Crystal, Symmetry, Functional, Formation energy [eV/atom]
Ni4Co4Ti, I4/mmm, SevenNet-0 (machine-learned potential), -0.11
MoTaO4, Cmmm, r²SCAN, -2.39